Computed values

reaction Ru(chd)* → Ru* + chd* on Al-terminated RuAl(100) precovered with 9.3 Al per nm², 1.07 nm² cell, chd: 1,3-cyclohexadiene; optB88-vdW//rev-vdW-DF2 (remark: the same calculation in rev-vdW-DF2 missed its lab check on clean surfaces' barriers; only an estimate, as no saddle converged; the clean surface's value is doubtful); change in transition-state energy from the clean surface, with both energies relative to the gas: -1.06 eV
the reaction Rh(C2H4)2(acac)* → Rh(C2H4)2* + acac* on Rh(211) precovered with 11.2 B per nm², 1.78 nm² cell, acac: acetylacetonate; r2SCAN+rVV10//rev-vdW-DF2 (remark: the same calculation in rev-vdW-DF2 missed its lab check on clean surfaces' barriers; DFT didn't follow the whole path; the slab's lower magnetic state isn't used; it binds differently on the clean surface); change in transition-state energy from the clean surface, with both energies relative to the gas: 0.19 eV
NH3* → NH2* + H* on Mo(110) precovered with 4.5 N(CH3)2/nm², lateral cell area: 1.12 nm²; r2SCAN+rVV10//rev-vdW-DF2 (remark: the same calculation in rev-vdW-DF2 missed its lab check on clean surfaces' barriers; the barrier may be too high, as the path starts above the reactants' lowest state; the layer rearranges into a higher form than its reference, and a lower one may exist); change in transition-state energy from the clean surface, with both energies relative to the gas: 0.56 eV
reaction Ru(tmm)(CO)3* → Ru(CO)3* + tmm* on Ru(0001) precovered with 10.1 H per nm², 1.59 nm² cell, tmm: trimethylenemethane; rev-vdW-DF2 (remark: this method missed its lab check on clean surfaces' barriers; the search may have missed a lower arrangement of the layer; DFT didn't follow the whole path; the clean surface's value is doubtful); change in transition-state energy from the clean surface, with both energies relative to the gas: 0.71 eV
SiHCl3* dissociation to SiCl3* and H* on the Co/Si-terminated CoSi(100) surface at a preadsorbed O coverage of 7.7 nm⁻², lateral cell area: 1.17 nm²; r2SCAN+rVV10//rev-vdW-DF2 (remark: the same calculation in rev-vdW-DF2 missed its lab check on clean surfaces' barriers; the layer has a lower arrangement that the search missed; the surface itself rearranges; the energy of spin polarization is rev-vdW-DF2's; counts from the reactant's rearranged layer; the barrier may be too low, as DFT didn't follow the whole path; the slab's lower magnetic state isn't used; it binds differently on the clean surface; the clean surface's value is doubtful); change in transition-state energy from the clean surface, with both energies relative to the gas: 0.60 eV
reaction H2* → 2 H* on Si-terminated tetragonal MoSi2(112) precovered with 3.2 CH per nm², lateral cell area: 1.24 nm²; r2SCAN+rVV10//rev-vdW-DF2 (remark: the same calculation in rev-vdW-DF2 missed its lab check on clean surfaces' barriers; the surface itself rearranges; it binds differently on the clean surface); change in transition-state energy from the clean surface, with both energies relative to the gas: -0.13 eV
the reaction Ir(MeCp)(cod)* → Ir(cyclo[CCH2CH2CHCHCH2CH2CH])(MeCp)* + H* on Ir(111) precovered with 5.6 NH per nm², 1.61 nm² cell, cod: 1,5-cyclooctadiene; RPBE//rev-vdW-DF2 (remark: the layer has a lower arrangement that the search missed; the search may have missed a lower arrangement of the layer; it binds differently on the clean surface; the clean surface's value is doubtful); change in transition-state energy from the clean surface, with both energies relative to the gas: 0.11 eV
bond scission in CH2CHCH2* yielding CH2CHCH* + H* on Si-terminated CoSi2(111) after adsorption of an additional 16.1 Si atoms nm⁻², lateral cell area: 1.12 nm²; rev-vdW-DF2 (remark: this method missed its lab check on clean surfaces' barriers; the clean surface was searched harder than the layer); change in transition-state energy from the clean surface, with both energies relative to the gas: 0.17 eV
reaction Cu(acac)2* → Cu(CH3C(O)CHC(CH2)O)(acac)* + H* on Al-terminated θ-CuAl2(001) precovered with 2.7 CH3CH(CH2)CH3 per nm², 1.83 nm² cell, acac: acetylacetonate; r2SCAN+rVV10//rev-vdW-DF2 (remark: the same calculation in rev-vdW-DF2 missed its lab check on clean surfaces' barriers; the surface itself rearranges; the search may have missed a lower arrangement of the layer; the clean surface was searched harder than the layer); change in transition-state energy from the clean surface, with both energies relative to the gas: 0.13 eV
reaction Al(CH3)3* → Al(CH3)2* + CH3* on Al/Ni-terminated NiAl(110) precovered with 0.6 iPr-amd per nm², 1.64 nm² cell, iPr-amd: N,N'-diisopropylacetamidinate; r2SCAN+rVV10//rev-vdW-DF2 (remark: the same calculation in rev-vdW-DF2 missed its lab check on clean surfaces' barriers; the clean surface's cell may differ in width); change in transition-state energy from the clean surface, with both energies relative to the gas: -0.02 eV